DFT results

Formula	Symmetry	Theory	Result
La3Si	Cmcm	r2SCAN meta-GGA	computed E$_{gap}$ 0.00 eV
Na$_3$Ni$_2$SnO$_6$	P$\bar{1}$	r2SCAN+U	N$_V$ (300 K) 2.4e+20 cm^-3; E(VB) − E(VB−1) in the spin channel of the valence-band maximum 0.00 eV; absolute energy difference between the majority- and minority-spin VBMs 0.69 eV
Sc$_2$VTe$_4$	Cm	r2SCAN+rVV10 shifted to the HSE06 gap	static index of refraction (electronic only) 3.47; high-frequency dielectric constant ε$_∞$ 12.1; real part of the complex refractive index at 589 nm 3.54; Δn(λ → ∞) 0.206; double refraction for 589 nm light 0.569; absorption threshold for vertical transitions at α = 1 μm⁻¹ 1.00 eV
Tl2AgUBr8	P2/m	r2SCAN+U	E$_{hull}$ 57 meV atom⁻¹; D$_{calc}$ 4.97 g/cc
CaZnFe(AsO$_4$)$_2$(O$_2$)	P$\bar{1}$	r2SCAN+U	C$_{45}$ 8.4 GPa; C$_{46}$ -7.6 GPa; C$_{56}$ -10.8 GPa
ScNiZnIn	F$\bar{4}$3m	r2SCAN meta-GGA	450 nm reflectance 44 %; 550 nm reflectance 42 %; 633 nm reflectance 49 %; 650 nm reflectance 52 %
CmCl5	P-1	r2SCAN+rVV10 shifted to the HSE06 gap	n at 589 nm along the indicatrix axis 30° from the crystallographic c axis 1.72; n(589 nm) at 29° from the a axis 1.76; index of refraction at 39° to the b-axis for a wavelength of 589 nm 1.99
Cs$_3$Pu$_2$Br$_5$Cl$_2$	I4/mmm	HSE06 hybrid DFT	computed lowest direct bandgap 0.86 eV
ordered KHg$_{0.5}$Zn$_{1.5}$F$_6$	C2/m	r2SCAN meta-GGA	mean K Bader volume 22.5 Å3; mean Hg Bader volume 16.4 Å3; mean Zn Bader volume 7.8 Å3; mean F Bader volume 15.1 Å3
RaMgCr$_2$O$_8$	P$\bar{3}$m1	r2SCAN meta-GGA	Cr–O nearest-neighbor distance 1.63 angstrom; Mg–O nearest-neighbor distance 2.06 angstrom; Ra–O nearest-neighbor distance 2.90 angstrom
Cu3SiSeS3	Cm	r2SCAN meta-GGA	volume-normalised absorption cross-section of a small spherical particle in water over 400–700 nm 2.1 μm²/μm³; volume-normalised absorption cross-section of a small spherical particle in water over 700–1350 nm 17 μm²/μm³
TaPt$_8$Al$_2$	C2/m	r2SCAN meta-GGA	mean Ta Bader volume 11.7 Å3; mean Pt Bader volume 18.2 Å3; mean Al Bader volume 4.8 Å3